{"compound": "wurtzite GaN", "space_group": "P6₃mc", "system": "Mn_{Ga}–P_{N} pair, charge +2, spin 1, about C3v symmetry, nucleus: Ga with 4 N at 1.93 to 1.95 Å, 5.77 Å from the atom with the most spin, mean of 6 alike", "method": "DD-PBE0 on HSE06 geometries", "remark": "the isotropic part lacks core polarization", "A_iso(⁶⁹Ga) [MHz]": 2.03, "axial hyperfine coupling constant b of ⁶⁹Ga (with A∥ = a + 2b) [MHz]": 0.17}